Simulation summary

When BeBa$_3$N$_2$O (P4/mmm, no. 123) is calculated with AM05, the calculated E$_g$ (direct) is 0.631 eV.
Experiment gives unstrained CuInSe2 (I-42d) a band gap of 1.04 eV (298 K). When chalcopyrite CuInSe2 (I-42d) (+1.6% uniaxial strain along [110], other dimensions held) is calculated with r2SCAN0, the calculated E$_g$ (direct) is 1.559 eV.